Simulation summary

Compound; Symmetry; Case; Method; Remark; Result
GaAs (gallium arsenide); F4̄3m, No. 216; carbon on a gallium site at a coherent twin boundary (CTB) on (111), rotational twin, defect charge q = +1; r²SCAN (VASP); "not checked against measurements; uncertain by about 0.005 eV from the potential step across the fault"; "dopant segregation energy at the site closest to the fault plane, taken from the side of the polar fault with the lower dopant energy, negative values meaning segregation is favored 0.030 eV; dopant segregation energy at the most favorable site near the fault, taken from the side of the polar fault with the lower dopant energy, negative values meaning segregation is favored -0.036 eV"
diamond cubic silicon; Fd3̄m, No. 227; (Hᵢ–Oᵢ) defect complex, total magnetization (μB): 0 for q = +1, 1 for q = 0; HSE06 + one-dimensional multiphonon theory; "one charge is never the lowest (negative U); from an extrapolated curve; other routes probably dominate; near or past the s-wave limit, so it only shows fast capture; such values missed their lab check badly, and real capture can be far faster"; "electron capture cross section by direct multiphonon emission at room temperature for the defect in charge state +1 1.1e-13 cm²; electron capture cross section by direct multiphonon emission at 150 K for the defect in charge state +1 1.2e-13 cm²; electron capture cross section by direct multiphonon emission at 450 K for the defect in charge state +1 1.1e-13 cm²; Cn (300 K, direct multiphonon capture, defect charge q = +1 before capture) 2.2e-06 cm³/s; thermal activation energy of σn near 300 K, electron capture at q = +1 0.00 eV"
bare Mo(110) slab; -; reaction C6H6 → C6H5* + H* (by C-H scission), supercell area 1.12 nm², p_gas = 10 Pa; transition-state theory on rev-vdW-DF2//r²SCAN+rVV10; this method missed its lab check on sticking probabilities; "Arrhenius activation energy for reaction from the adsorbed state (250 °C) 0.73 eV; log10 of the forward rate constant from the adsorbed state (s⁻¹) at 250 °C 6.4; log10(k_−1/s⁻¹) for the reverse step at 250 °C 5.6; log10 of the reaction probability at 250 °C 0.0"
amorphous oxide with a metal composition of In:Ga:Zn = 5:1:3; -; "O atom (bonded to 2 In, 1 Ga and 1 Zn; 3.60 Å from the defect) at interstitial H (charge -1; as a hydroxyl; nearest metals Ga at 2.4 Å, Ga at 2.6 Å, Zn at 2.6 Å, In at 2.7 Å and In at 2.8 Å)"; DFT (r2SCAN); "such values missed their lab check; a learned potential made the glass; it may ionize in a larger cell; metals trap two of the electrons, and in HSE06 such forms are almost never as stable as charge +1; includes a lasting rearrangement of the glass"; "electric quadrupole coupling constant C_Q of the O-17 nucleus 2.34 MHz; EFG asymmetry parameter η 0.76"
Sr₃Al₂Sn₂; Immm, No. 71; structure optimized with r2SCAN, axes chosen so that c > b > a; r²SCAN+SOC + Boltzmann transport with a constant mean free path; "the same calculation in r2SCAN missed its lab check; a component's sign depends on the scattering that is assumed; so anisotropic that a polycrystal's value can lie far from the mean"; "ordinary Hall effect (OHE) coefficient in a weak a-axis magnetic field at 295 K (negative for electrons) -2.82 ×10⁻¹⁰ m³/C; ordinary RH (B ∥ b, B → 0, 295 K) 0.478 ×10⁻¹⁰ m³/C; ordinary part of the weak-field Hall coefficient at 295 K for H//c (RH < 0 if electron-like) 2.89 ×10⁻¹⁰ m³/C; 295 K ordinary Hall coeff. (low field, avg. over directions, − for electrons, + for holes) 0.182 ×10⁻¹⁰ m³/C"
B1 titanium carbide; -; point defect B_C; DFT (PBEsol); not checked against measurements; isotropic elastic dipole (positive for lattice expansion) 3.8 eV
the gas-phase dissociative electron attachment e⁻ + TaCl5(NMe3) → TaCl4(NMe3)⁻ + Cl; -; -; ωB97M-V//ωB97X-D3(BJ); not checked against measurements; 0 K thermochemical limit for the reaction 1.76 eV
oxygen vacancy (V_O) in amorphous indium zinc oxide with In:Zn = 1:3; -; independent structural model 3 with 153 atoms; hybrid DFT (HSE06); "a learned potential made the glass; not checked against measurements; the highest saddle's energy is only estimated"; long-range diffusion barrier relative to the most stable site, q = +2 1.67 eV
bare W(110); -; full inhibitor layer of ethanol (bound by EtOH → C2H5O* + ½ H2), 1.48 nm² cell, 6.7 molecules per nm²; optB88-vdW//r²SCAN+rVV10; r2SCAN+rVV10 missed its lab check on layers' densities and losses; "mean energy of reaction per molecule -1.43 eV; reaction energy of putting back the most weakly held molecule -1.04 eV"
Ge(100)-(2×1), with one H on each dimer atom; -; reaction Ge2H6 → GeH3* + GeH3*, 1.28 nm² cell, gas at 10 Pa; transition-state theory on optB88-vdW//r²SCAN+rVV10; "r2SCAN+rVV10 missed its lab check on sticking probabilities; with estimated vibrations"; log10 of the forward rate constant from the adsorbed state (s⁻¹) at 250 °C -9.2
gaseous GaMe3(NCMe); -; name: (acetonitrile)trimethylgallium; ωB97M-V//ωB97X-D3(BJ); not checked against measurements; "first vertical ionization energy 8.59 eV; adiabatic ionisation potential (AIP) 7.55 eV; electron affinity E(optimized neutral) − E(optimized anion) 0.14 eV; vertical electron detachment energy of the anion 1.74 eV"
CF4 adsorbed on fluorinated α-Al2O3(0001), with 15.3 bridging F per nm²; -; coverage 0.73 per nm², intact; r²SCAN+rVV10; -; "min. nonbonded d(F···F), adsorbate-surface 2.94 Å; largest Δd(C-F) on adsorption 0.000 Å"
TiN(111), with a full layer of O in the places of the next N; -; "band of the symmetric Ti-O stretch of O bonded to three Ti (mixed with the motion of the slab's own bonds; the 3rd highest in wavenumber of 3 such; 2 modes per cell), cell area 0.9 nm²"; r²SCAN+rVV10; "an idealized termination; less sure, as it couples to atoms that were held"; participation of the named motion in the band 52 %
gas-phase ion-pair formation e⁻ + AlMe2(AsH3) → AlMe2⁻ + AsH3⁺ + e⁻; -; -; r²SCAN-D4//ωB97X-D3(BJ); not checked against measurements; 0 K thermochemical limit for the reaction 9.37 eV
a-In-Ga-O (In:Ga = 1:5) containing an O_i defect; -; site that forms a peroxide in charge state 0, with O–Ga bond lengths of 1.99 and 2.07 Å for one O and 1.88 and 2.34 Å for the other, EF at the CBM, referenced to ½O₂; hybrid DFT (HSE06); "a learned potential made the glass; not checked against measurements, and a related check on crystals missed; one site in one model"; "formation energy in charge state 0 1.07 eV; formation energy in charge state -2 -2.83 eV"
dissociative ionization of gaseous TiH₂F by electron impact to give rearranged TiH₂⁺, neutral F and 2 outgoing electrons; -; -; PBE0-D3(BJ)//ωB97X-D3(BJ); not checked against measurements; 0 K thermochemical limit for the reaction 13.02 eV